Computed values

Within r²SCAN+D3(BJ), a (112̄0) slab of Mg₂Cd₂S₃Te (space group No. 156) (10.5-Å-thick slab) is found to have a theoretical band gap E_g of 1.96 eV.
A (100) slab of Fr₅HF₄ (space group No. 87) (9.7-Å-thick slab) was studied in HSE12+SOC, where its theoretical band gap E_g equals 3.11 eV.
A (112̄0)-oriented slab of LaYCu₂Si₂ (about 8 Å thick, orientation given in the ordered crystal's axes, with silver in place of the outermost copper) was studied in PBEsol, where its WF equals 3.67 eV.
A (112̄0) slab of RhNi₂Te₆ (space group No. 162) (6.7-Å-thick slab) was studied in HSE06 (remark: doubtful: it includes the strain energy of another functional's geometry), where its surface formation energy equals 0.56 J/m^2.
Al on the Ga site (6-fold site) in Ca₂Ga₂O₅ (space group No. 46) (on 1 of 8 sublattice sites) was studied in RS-DDH, where its theoretical max. energy gap near E_F equals 5.218 eV and its theoretical E_LUMO − E_HOMO equals 5.218 eV.
Within HSE06, a neutral Cu vacancy in Ba4IrCuZn2 (space group P-6m2) (32-atom cell) is found to have an electronic density of states near the Fermi level (within about 0.4 eV) of 0.650 states/eV per atom.
The (11-20) surface of BaCdOS (space group P63mc) (8.3 Å film) was studied in HSE06, where its average nearest-neighbor distance ⟨d_NN⟩ equals 2.271 Å, its separation of the film's two opposite outermost atomic planes equals 6.444 Å and its minimum interatomic distance equals 2.058 Å.
Within SCAN, HfMoN₂ (space group No. 187) is found to have an electronic density of states near the Fermi level (within about 0.4 eV) of 0.419 states/eV per atom.
Within r²SCAN+SOC, a neutral Mg vacancy (12-fold site) in Mg₈LaZn₄ (space group No. 139) (52-site supercell, all Δμ = 0 relative to the elemental phases) (remark: doubtful: it includes the strain energy of another functional's geometry) is found to have a ΔE_f of 1.37 eV.
A neutral In-on-Ga antisite defect (site 2 of 2) in InGa₂P₃ (space group No. 31) (24-site supercell, all Δμ = 0 relative to the elemental phases) was studied in HSE06 (remark: doubtful: it includes the strain energy of another functional's geometry), where its ΔE_f equals 0.51 eV.
Within PBEsol, a (110) slab of SrCaGe (space group No. 216) (13.0-Å-thick slab) is found to have a surface formation energy of 0.67 J/m^2.
Within PBEsol, In₅AlP₅As (space group No. 6) is found to have a theoretical max. energy gap near E_F of 0.642 eV and a theoretical E_LUMO − E_HOMO of 0.642 eV.